Calculated properties

Formula & Space group & System & Functional & E$_{vac}$ − E$_{F}$ [eV] \\
\hline
Pd4InSn & Pmc21 & (130) surface & r2SCAN & 4.68 \\
Ga$_{4}$NTi$_{8}$(112) surface & #123 & - & r2SCAN & 3.81 \\
Er2Ir6B & Fm-3m & (111) surface & PBEsol & 4.80 \\
Be$_{2}$Ni$_{2}$RuTm(021) surface & #65 & nonmagnetic calculation & r2SCAN & 4.08 \\
Zr3P & P42/n & (101) surface & r2SCAN & 3.46 \\
Pt4InSn & Pmc21 & (130) surface & r2SCAN & 4.91 \\
B$_{6}$GaTa$_{2}$Zr$_{2}$(010) surface & #65 & - & r2SCAN & 4.31 \\
CrB-type SiY(010) surface & - & - & r2SCAN & 2.32 \\
Ge$_{2}$InY$_{2}$(211) surface & #127 & - & r2SCAN & 3.87 \\
B$_{5}$CoTa$_{3}$(30$\bar{3}$4) surface & #190 & nonmagnetic calculation & r2SCAN & 4.46 \\
Co$_{2}$Si$_{2}$Zr(001) surface & #139 & nonmagnetic calculation & r2SCAN & 3.45 \\
B$_{8}$SiTa$_{2}$Zr$_{3}$(0001) surface & #187 & - & r2SCAN & 5.07 \\
PSc$_{3}$(111) surface & #62 & - & r2SCAN & 3.05 \\
Lu2Ti4Ga3N3 & Cmcm & (010) surface & PBEsol & 3.90 \\
Hf$_{3}$P(001) surface & #82 & - & r2SCAN & 3.86 \\
B$_{6}$Ta$_{5}$(111) surface & #65 & - & r2SCAN & 4.34 \\